Computed values

third intermediate in the aqueous cleavage of the Ge-N bond of GeF3-NH2 (a cluster model of the oxidised surface of a nitride of Ge) by HF2⁻, 3 further explicit waters, etchant at 1 mol/L, associative path; at this point: adduct by B3LYP-D4/C-PCM → Ge-N distance (bond to the leaving group) 1.942 Å, Ge-O distance (new bond) 1.773 Å, angle between the new bond and the bond to the leaving group 120 degrees
the fifth intermediate in the aqueous cleavage of the Ge-N bond of GeF3-NHGe(OH)3 (a cluster model of the oxidised surface of a nitride of Ge) by HF2⁻, 3 further explicit waters, etchant at 1 mol/L, associative path; at this point: adduct by B3LYP-D4/C-PCM → Ge-N distance (bond to the leaving group) 2.059 Å, Ge-O distance (new bond) 1.897 Å, angle between the new bond and the bond to the leaving group 90 degrees